DFT results

* PbSn(PO₄)₂ in R3̄, No. 148, window: 120 400: DFT-PBEsol position of the strongest Raman peak between 120 and 400 cm⁻¹ 375 1/cm, dS/dΩ of the strongest Raman line within 120–400 cm⁻¹ 273.0 10⁻⁹ per cm and steradian, differential Raman cross-section per unit volume summed over all non-LO lines between 120 and 400 cm⁻¹ 396.7 10⁻⁹ per cm and steradian, fraction of the full spectrum's integrated Raman intensity due to the strongest line from 120 to 400 cm⁻¹ 44 %, ω_max(Γ) without LO-TO splitting 1124 1/cm
* Sr₂SiS₃F₂ in Pnma, No. 62, window: 120 400: DFT-r2SCAN position of the strongest Raman peak between 120 and 400 cm⁻¹ 362 1/cm, dS/dΩ of the strongest Raman line within 120–400 cm⁻¹ 184.4 10⁻⁹ per cm and steradian, differential Raman cross-section per unit volume summed over all non-LO lines between 120 and 400 cm⁻¹ 451.4 10⁻⁹ per cm and steradian, fraction of the full spectrum's integrated Raman intensity due to the strongest line from 120 to 400 cm⁻¹ 35 %, ω_max(Γ) without LO-TO splitting 639 1/cm